First-principles data

Calculations on the (1 1 1) surface plane of rock-salt tin arsenide (terminated by As over Sn) with r²SCAN yield a vacuum work function of 4.75 eV. Calculations on the (1 1 -1) surface plane of Au2PdF8 (P21/c) (terminated by a half-occupied layer of F over F (out of AuF), Au (out of AuF), a half-occupied layer of F and F) with r²SCAN yield an occupied surface-state energy referenced to the valence band top of 0.55 eV, a depth of empty surface states below the conduction band minimum of 0.49 eV and a directionally averaged tensile surface stress of 0.2 N/m. Calculations on a Be_B center in Sr3SbBO3 (P63/mmc) with r2SCAN with HSE06 band edges (remark: further charges may be stable) yield a zero-phonon line energy E_ZPL for capture of an electron by the defect with charge 0 of 2.29 eV, a Franck–Condon relaxation energy on electron trapping by the 0 charge state of 0.36 eV, an average phonon energy for electron capture in charge state 0 of 36 meV, a lower bound on the HR factor for electron capture at charge 0 of 10.0, a configuration-coordinate crossing-point barrier for electron capture by the 0 charge state of 2.56 eV and a peak emission energy Eem for electron capture at charge 0 (if radiative) of 1.93 eV. With r2SCAN+rVV10, we obtain for the (010) surface of BaPd2Se4 (P21/m) (ending in half a plane of PdSe2 over BaPdSe2) a shift of the outer Pd atoms toward the vacuum, relative to the slab midplane of -1.32 Å. With r²SCAN, we obtain for the (1 0 0) surface plane of zirconium diphosphide (Pnma) (terminated by 2 P over Zr) a γ_surf of 1.32 J/m2. Calculations on the (11-21) surface plane of Al3AgSc3Si2 (P-62m) (terminated by 2 Si over 2 Sc and, on the other side, terminated by AgAl over Sc) with r²SCAN yield an average surface formation energy of 1.23 J/m2 and a mean direction-averaged surface stress (tensile positive) of 2.0 N/m. With r2SCAN with HSE06 band edges, we obtain for Mg on Al's site in ScAl3N4 (Cm) (site 2a at 0.24 0 0.9, in the growth that favours it most) a ΔEf(q = +1) with the Fermi energy at the VBM of 2.53 eV, a ΔEf(q = 0) with the Fermi energy at the VBM of 1.66 eV and a ΔEf(q = -1) with the Fermi energy at the VBM of 2.76 eV. Calculations on S on As's site in anorpiment (As2S3) (P-1) (site 2i at 0.19 0.83 0.16) with r2SCAN+rVV10 with HSE06 band edges yield a zero-phonon line energy E_ZPL for capture of an electron by the defect with charge 0 of 1.46 eV, a Franck–Condon relaxation energy on electron trapping by the 0 charge state of 0.69 eV, an average phonon energy for electron capture in charge state 0 of 21 meV, a configuration-coordinate crossing-point barrier for electron capture by the 0 charge state of 0.21 eV, a peak emission energy Eem for electron capture at charge 0 (if radiative) of 0.77 eV and a luminescence band width at 300 K for capture of an electron by the defect with charge 0 of 0.46 eV. Calculations on a N_Ge center in Ca7LiGe3H3 (Pnma) (site 4c at 0.39 0.25 0.42) with r2SCAN with HSE06 band edges yield a zero-phonon transition energy for hole capture by the q = 0 defect of 1.03 eV, a lattice relaxation energy for hole capture by the 0 charge state of 0.13 eV, an emission maximum assuming radiative hole capture by a center of charge 0 of 0.90 eV and an emission FWHM at 300 K for hole capture in charge state 0 of 0.20 eV. With r2SCAN+rVV10, we obtain for the (0 0 1) surface plane of C2H2AgClN2S2 (P212121) (terminated by H over N, from the bulk band edges) an EA of 3.45 eV. Calculations on the (1 0 1) surface plane of ordered SrSe0.2S0.8 (C2/m) (terminated by Sr5SeS4 over Sr5SeS4) with r2SCAN+rVV10 yield a shift of the outer Sr atoms toward the vacuum, relative to the slab midplane of -0.06 Å, a shift of the outer S atoms toward the vacuum, relative to the slab midplane of -0.01 Å and a shift of the outer Se atoms toward the vacuum, relative to the slab midplane of 0.09 Å. With r²SCAN, we obtain for the (Cd_Ga–Sc_Ga) defect complex in wurtzite gallium(III) nitride a complex binding energy for Cd_Ga⁰ + Sc_Ga⁰ -> (Cd_Ga–Sc_Ga)⁰ (positive means attraction) of 0.02 eV and a complex binding energy for Cd_Ga¹⁻ + Sc_Ga⁰ -> (Cd_Ga–Sc_Ga)¹⁻ (positive means attraction) of 0.06 eV. With r2SCAN+rVV10, we obtain for the (1 1 0) surface plane of BiSr3N (Pm-3m) (terminated by a half-occupied layer of Sr over SrBiN) (remark: The ionisation energy lies outside the usual range, so it may be wrong) a depth of empty surface states below the conduction band minimum of 0.36 eV and a directionally averaged tensile surface stress of 0.5 N/m. With r²SCAN, we obtain for a neutral V_O center in Cu2SrO2 (I41/amd) (O-rich) a formation enthalpy of 4.23 eV. Calculations on a statistically disordered mixed crystal of GaxIn1−xTaO4 (x = 0.35) (P2/c) with HSE06 yield a bandgap calculated with spin–orbit coupling (SOC) of 5.26 eV, a computed minimum direct energy gap of 5.57 eV and a computed Eg bowing factor of 0.10 eV. Calculations on the (110) surface of K2Zn(NH2)4 (P-1) (ending in 2 H over H) with r²SCAN yield a directionally averaged tensile surface stress of 0.3 N/m.